Calculated properties

Crystal, System, Theory, Remark, Result
Y-O bond breaking by aqueous HF/H3O⁺ etchant in the Y(OH)2(H2O)-OSi(OH)3 cluster model of Y silicate, "reactants plus 3 explicit H2O, preformed etchant complex conc. 1 M, incoming group attaches to the metal first", ωB97M-V/C-PCM//B3LYP-D4, "this method missed its lab check; the change with temperature is unreliable; the metal has fewer neighbors than in many solids, so may react far more easily than its film; the metal may hold too few waters; ωB97M-V's barriers on metals are below measured ones; forms with a further bridge, which can be much lower, were left out", "log10 of the Eyring rate per bond in s⁻¹ (80 °C, 1 mol/L of preassociated etchant) 1.8"
the aqueous cleavage of the Ti-N bond of Ti(OH)3-NHTi(OH)3 (a cluster model of the oxidised surface of a nitride of Ti) by H3PO4, "3 further explicit waters, etchant at 1 mol/L, a path on which the metal first binds the new group", LC-ωPBE-D3(BJ)/SMD//B3LYP-D4, "this method missed its lab check; the change with temperature is unreliable; the metal has fewer neighbors than in many solids, so may react far more easily than its film; the metal may hold too few waters; ωB97M-V's barriers on metals are below measured ones; forms with a further bridge, which can be much lower, were left out", "log10 of the Eyring rate per bond in s⁻¹ (80 °C, 1 mol/L of etchant) 6.5; log10 of the Eyring rate per bond in s⁻¹ (160 °C, 1 mol/L of etchant) 7.7"
Si-O bond-breaking step in wet etching of Hf silicate by aqueous HF plus H3O⁺ (cluster model Si(OH)3-OHf(OH)3), "3 additional explicit water molecules, 1 M preassociated etchant, associative pathway", ωB97M-V/C-PCM//B3LYP-D4, "this method missed its lab check; the change with temperature is unreliable; the metal has fewer neighbors than in many solids, so may react far more easily than its film; the metal may hold too few waters; forms with a further bridge, which can be much lower, were left out", "log10 of the Eyring rate per bond in s⁻¹ (80 °C, 1 mol/L of preassociated etchant) 4.7"
Ge-S bond breaking by HBr(aq) in GeS2 modeled as a GeH2(OH)-SGeH3 cluster, "direct reaction with 1 M pre-associated etchant without forming an adduct, 3 extra explicit solvent waters", ωB97M-V/C-PCM//B3LYP-D4, this method missed its lab check; the change with temperature is unreliable, "log10 of the Eyring rate per bond in s⁻¹ (80 °C, 1 mol/L of preassociated etchant) 0.4"
the aqueous cleavage of the Si-C bond of SiF3-CH2SiH3 (a cluster model of SiC or SiCO) by water, "3 further explicit waters, in pure water, associative path", DLPNO-CCSD(T)/CBS//B3LYP-D4 plus ωB97M-V/SMD solvation, this method missed its lab check; the change with temperature is unreliable, "log10 of the Eyring rate per bond in s⁻¹ (80 °C, in pure water) -12.9; log10 of the Eyring rate per bond in s⁻¹ (160 °C, in pure water) -9.7"
reaction in water in which the HO2⁻ anion oxidizes the Ge–H bond of the Ge cluster model GeH(GeH3)2-H, "single-step oxidation in 1 M etchant, 3 extra water molecules treated explicitly", ωB97M-V/C-PCM//B3LYP-D4, "this method missed its lab check; the change with temperature is unreliable; B3LYP-D4 and ωB97M-V disagree, so the saddle may be misplaced; probably too high, as this functional overestimates saddles with a long O-O bond; ωB97M-V's barriers for Ge and SiGe are far above those from measured etch rates", "log10 of the Eyring rate per bond in s⁻¹ (80 °C, 1 mol/L of etchant) -9.5"
Si-O bond breaking by HF(aq) in SiO2 modeled as a Si(OH)3-OSiH3 cluster, "associative attack at 1 molar etchant, with 4 more water molecules included explicitly", LC-ωPBE-D3(BJ)/SMD//B3LYP-D4, this method missed its lab check; the change with temperature is unreliable, "log10 of the Eyring rate per bond in s⁻¹ (80 °C, 1 mol/L of etchant) 2.1"
the aqueous cleavage of the Si-O bond of Si(OSiH3)(OH)2-OSiH3 (a cluster model of SiO2) by water (helped by NH3), "3 further explicit waters, etchant at 1 mol/L, associative path", ωB97M-V/C-PCM//B3LYP-D4, this method missed its lab check; the change with temperature is unreliable, "log10 of the Eyring rate per bond in s⁻¹ (80 °C, 1 mol/L of etchant) 0.6"
wet-etch step in which aqueous HF2⁻ breaks the Si-O bond of the SiO2 cluster model Si(OH)F2-OSiH3, "no further explicit waters, etchant at 1 mol/L, associative path", PBE0-D3(BJ)/SMD//B3LYP-D4, "this method missed its lab check; the change with temperature is unreliable; with so few waters the separated reactants lie too high, so the etchant seems too reactive", "log10 of the Eyring rate per bond in s⁻¹ (80 °C, 1 mol/L of etchant) 6.2"
aqueous-phase Ge–O bond scission by F⁻ in the Ge(OH)3-OSiH3 model cluster for the oxide of SiGe, "associative attack at 1 molar etchant, with 3 more water molecules included explicitly", ωB97M-V/C-PCM//B3LYP-D4, this method missed its lab check; the change with temperature is unreliable, "log10 of the Eyring rate per bond in s⁻¹ (80 °C, 1 mol/L of etchant) 4.7"
wet-etch reaction in which liquid water breaks the Si-Si bond of silicon modeled as a Si(OH)3-SiH3 cluster, "pure water, 4 explicit water molecules added, via the associative pathway", PBE0-D3(BJ)/SMD//B3LYP-D4, this method missed its lab check; the change with temperature is unreliable, "log10 of the Eyring rate per bond in s⁻¹ (80 °C, in pure water) -1.8; log10 of the Eyring rate per bond in s⁻¹ (160 °C, in pure water) -0.8"
"Si-O bond breaking by H2O, with assistance from H2SO4, in the water-solvated Si(OH)3-OSi(OH)3 cluster model of SiO2", "3 additional explicit water molecules, 1 M preassociated etchant, associative pathway", LC-ωPBE-D3(BJ)/SMD//B3LYP-D4, this method missed its lab check; the change with temperature is unreliable, "log10 of the Eyring rate per bond in s⁻¹ (80 °C, 1 mol/L of preassociated etchant) 0.2; log10 of the Eyring rate per bond in s⁻¹ (160 °C, 1 mol/L of preassociated etchant) 0.6"
aqueous Si-Si cleavage reaction between HF and the Si(SiH3)F2-SiH3 cluster model of silicon, "associative attack at 1 molar etchant, with 2 more water molecules included explicitly", LC-ωPBE-D3(BJ)/SMD//B3LYP-D4, this method missed its lab check; the change with temperature is unreliable, "log10 of the Eyring rate per bond in s⁻¹ (80 °C, 1 mol/L of etchant) -4.1"
aqueous cleavage of the Si-N bond of Si(NH2)2(OH)-NHSiH3 (a cluster model of silicon nitride) by water (helped by acetic acid), "associative attack at 1 molar etchant, with 3 more water molecules included explicitly", ωB97M-V/C-PCM//B3LYP-D4, "this method missed its lab check; the change with temperature is unreliable; probably overstates the barrier, as another protonated group would leave first; ωB97M-V's Si-N barriers are far below those from measured etch rates", "log10 of the Eyring rate per bond in s⁻¹ (80 °C, 1 mol/L of etchant) 6.4"
"aqueous oxidation of the Si-Si bond of SiF-Si at a corner of a ten-atom cage cut from silicon and capped with H, as on a (111) face (a cluster model of silicon) by HO2⁻", "3 extra explicit H2O, [etchant] = 1 M, multistep oxidation pathway", ωB97M-V/C-PCM//B3LYP-D4, this method missed its lab check; the change with temperature is unreliable, "log10 of the Eyring rate per bond in s⁻¹ (80 °C, 1 mol/L of etchant) 3.0"
the aqueous cleavage of the Ga-O bond of GaF2(H2O)-OGa(OH)2(H2O) (a cluster model of Ga2O3) by OH⁻, "3 further explicit waters, etchant at 1 mol/L, hydrolysis", LC-ωPBE-D3(BJ)/SMD//B3LYP-D4, "this method missed its lab check; the change with temperature is unreliable; the metal has fewer neighbors than in many solids, so may react far more easily than its film; the metal may hold too few waters; ωB97M-V's barriers on metals are below measured ones; forms with a further bridge, which can be much lower, were left out", "log10 of the Eyring rate per bond in s⁻¹ (80 °C, 1 mol/L of etchant) 8.5"
scission by HF(aq) with H3PO4(aq) of the Si–N bond in the Si(NH2)3-NHSiH3 cluster model of SiN_x, "3 additional explicit water molecules, 1 M preassociated etchant, associative pathway", r2SCAN-D4/SMD//B3LYP-D4, "this method missed its lab check; the change with temperature is unreliable; probably overstates the barrier, as another protonated group would leave first; ωB97M-V's Si-N barriers are far below those from measured etch rates", "log10 of the Eyring rate per bond in s⁻¹ (80 °C, 1 mol/L of preassociated etchant) -1.1; log10 of the Eyring rate per bond in s⁻¹ (160 °C, 1 mol/L of preassociated etchant) 1.6"
"acidic Al–O hydrolysis (cluster: AlF2(H2O)-OAl(OH)2(H2O), model for: Al2O3, etchant: aq. H3O⁺)", "3 more waters included explicitly, 1 mol dm⁻³ etchant, proceeds by hydrolysis", ωB97M-V/C-PCM//B3LYP-D4, "this method missed its lab check; the change with temperature is unreliable; the metal has fewer neighbors than in many solids, so may react far more easily than its film; the metal may hold too few waters; ωB97M-V's barriers on metals are below measured ones; forms with a further bridge, which can be much lower, were left out", "log10 of the Eyring rate per bond in s⁻¹ (80 °C, 1 mol/L of etchant) 3.7; log10 of the Eyring rate per bond in s⁻¹ (160 °C, 1 mol/L of etchant) 5.2"
Ge–H oxidation reaction between the germanium model cluster Ge(GeH3)2(OH)-H and H2O2 in water, "single-step oxidation in 1 M etchant, 3 extra water molecules treated explicitly", LC-ωPBE-D3(BJ)/SMD//B3LYP-D4, "this method missed its lab check; the change with temperature is unreliable; B3LYP-D4 and ωB97M-V disagree, so the saddle may be misplaced; ωB97M-V's barriers for Ge and SiGe are far above those from measured etch rates", "log10 of the Eyring rate per bond in s⁻¹ (80 °C, 1 mol/L of etchant) -14.8"
the aqueous cleavage of the Y-O bond of Y(OH)2(H2O)-OSi(OH)3 (a cluster model of a silicate of Y) by HF2⁻, "3 further explicit waters, etchant at 1 mol/L, a path on which the metal first binds the new group", r2SCAN-D4/SMD//B3LYP-D4, "this method missed its lab check; the change with temperature is unreliable; the metal has fewer neighbors than in many solids, so may react far more easily than its film; the metal may hold too few waters; ωB97M-V's barriers on metals are below measured ones; forms with a further bridge, which can be much lower, were left out", "log10 of the Eyring rate per bond in s⁻¹ (80 °C, 1 mol/L of etchant) 6.8"
"acidic Si–O hydrolysis (cluster: Si(OSiH3)2Cl-OSiH3, model for: SiO2, etchant: aq. H3O⁺)", "associative attack at 1 molar etchant, with 3 more water molecules included explicitly", LC-ωPBE-D3(BJ)/SMD//B3LYP-D4, "this method missed its lab check; the change with temperature is unreliable; a lower path may exist; probably too high, as the hydronium must stay beside the bond", "log10 of the Eyring rate per bond in s⁻¹ (80 °C, 1 mol/L of etchant) -5.9; log10 of the Eyring rate per bond in s⁻¹ (160 °C, 1 mol/L of etchant) -4.3"
"acidic Ga–N hydrolysis (cluster: GaCl2(H2O)-NH2, model for: GaN, etchant: aq. H3O⁺)", "3 more waters included explicitly, 1 mol dm⁻³ etchant, proceeds by hydrolysis", ωB97M-V/C-PCM//B3LYP-D4, "this method missed its lab check; the change with temperature is unreliable; the metal has fewer neighbors than in many solids, so may react far more easily than its film; the metal may hold too few waters; ωB97M-V's barriers on metals are below measured ones", "log10 of the Eyring rate per bond in s⁻¹ (80 °C, 1 mol/L of etchant) 3.2; log10 of the Eyring rate per bond in s⁻¹ (160 °C, 1 mol/L of etchant) 3.3"
the aqueous cleavage of the Si-N bond of Si(OH)3-N(SiH3)2 (a cluster model of silicon nitride) by OH⁻, "3 further explicit waters, etchant at 1 mol/L, associative path", r2SCAN-D4/SMD//B3LYP-D4, this method missed its lab check; the change with temperature is unreliable; ωB97M-V's Si-N barriers are far below those from measured etch rates, "log10 of the Eyring rate per bond in s⁻¹ (80 °C, 1 mol/L of etchant) 2.2"
the aqueous cleavage of the Si-N bond of Si(NH2)3-NH2 (a cluster model of silicon nitride) by H2F3⁻, "3 further explicit waters, etchant at 1 mol/L, associative path", LC-ωPBE-D3(BJ)/SMD//B3LYP-D4, this method missed its lab check; the change with temperature is unreliable; ωB97M-V's Si-N barriers are far below those from measured etch rates, "log10 of the Eyring rate per bond in s⁻¹ (80 °C, 1 mol/L of etchant) 8.9"
the aqueous cleavage of the Zr-O bond of Zr(OH)2F-OZr(OH)3 (a cluster model of ZrO2) by F⁻, "3 further explicit waters, etchant at 1 mol/L, a path on which the metal first binds the new group", r2SCAN-D4/SMD//B3LYP-D4, "this method missed its lab check; the change with temperature is unreliable; the metal has fewer neighbors than in many solids, so may react far more easily than its film; the metal may hold too few waters; ωB97M-V's barriers on metals are below measured ones; forms with a further bridge, which can be much lower, were left out", "log10 of the Eyring rate per bond in s⁻¹ (80 °C, 1 mol/L of etchant) 4.9"
breaking of the Si–H bond in Si(OH)3-H by aqueous HF2⁻, "associative attack at 1 molar etchant, with 3 more water molecules included explicitly", ωB97M-V/C-PCM//B3LYP-D4, this method missed its lab check; the change with temperature is unreliable, "log10 of the Eyring rate per bond in s⁻¹ (80 °C, 1 mol/L of etchant) 2.8"
Si–C bond cleavage in the SiC or SiCO cluster model Si(OH)3-CH2SiH3 by F⁻ in aqueous solution, "associative attack at 1 molar etchant, with 2 more water molecules included explicitly", ωB97M-V/C-PCM//B3LYP-D4, this method missed its lab check; the change with temperature is unreliable, "log10 of the Eyring rate per bond in s⁻¹ (80 °C, 1 mol/L of etchant) -5.0"
aqueous oxidation of the Si-Si bond of Si(SiH3)(CH3)(OH)-SiH3 (a cluster model of silicon with carbon) by peracetic acid, "3 extra explicit H2O, [etchant] = 1 M, multistep oxidation pathway", PBE0-D3(BJ)/SMD//B3LYP-D4, this method missed its lab check; the change with temperature is unreliable, "log10 of the Eyring rate per bond in s⁻¹ (80 °C, 1 mol/L of etchant) -3.7"
"GeF3-OSiH3 + HF2⁻ reaction (aqueous, Ge-O cleavage, SiGe oxide cluster model)", "associative attack at 1 molar etchant, with 3 more water molecules included explicitly", LC-ωPBE-D3(BJ)/SMD//B3LYP-D4, this method missed its lab check; the change with temperature is unreliable, "log10 of the Eyring rate per bond in s⁻¹ (80 °C, 1 mol/L of etchant) 5.7"
Ge-Ge bond cleavage in GeH(OH)2-GeH3 (a cluster model of germanium) by HF2⁻ in aqueous solution, "associative attack at 1 molar etchant, with 3 more water molecules included explicitly", r2SCAN-D4/SMD//B3LYP-D4, this method missed its lab check; the change with temperature is unreliable; ωB97M-V's barriers for Ge and SiGe are far above those from measured etch rates, "log10 of the Eyring rate per bond in s⁻¹ (80 °C, 1 mol/L of etchant) -5.2"
wet-etch step in which aqueous OH⁻ breaks the Ge-Si bond of the SiGe cluster model GeH(OH)2-SiH3, "associative attack at 1 molar etchant, with 3 more water molecules included explicitly", DLPNO-CCSD(T)/CBS//B3LYP-D4 plus ωB97M-V/SMD solvation, this method missed its lab check; the change with temperature is unreliable; ωB97M-V's barriers for Ge and SiGe are far above those from measured etch rates, "log10 of the Eyring rate per bond in s⁻¹ (80 °C, 1 mol/L of etchant) -1.7"
aqueous cleavage of the Si-O bond of SiH2(SiH3)-OH (a cluster model of silicon) by HF with H3O⁺, "3 additional explicit water molecules, 1 M preassociated etchant, associative pathway", DLPNO-CCSD(T)/CBS//B3LYP-D4 plus ωB97M-V/SMD solvation, this method missed its lab check; the change with temperature is unreliable, "log10 of the Eyring rate per bond in s⁻¹ (80 °C, 1 mol/L of preassociated etchant) 3.2"